Compound & System & Functional & Smallest In-Cu spacing around the In solute [Å] & q$_{Bader}$ of the In solute [e] & Voronoi volume of the In solute [Å^3] \\
\hline
In at the Σ3 symmetric tilt boundary with (112) boundary plane and [1$\bar{1}$0] tilt axis in fcc Cu & most stable site, one solute atom per 0.63 nm² & DFT-r2SCAN & 2.56 & 0.47 & 13.9 \\